{"formula": "OH-terminated amorphous SiO2 (4.1 OH nm⁻²)", "case": "band of the O-H stretch of weakly hydrogen-bonded OH bonded to Si (one mode per cell) at the reacting site before the step O-H* + (O)2Hf(C5H5)(NMe2)* → (O)3Hf(C5H5)* + HNMe2 (earlier: HfCp(NMe2)3 binds at O-H and loses NMe2 as HNMe2, then the grafted group loses NMe2 as HNMe2 to another O-H), 1.5 nm² cell", "xc": "PBEsol", "remark": "one small patch, and a learned potential made the glass", "mean length of the stretching bonds [Å]": 0.977}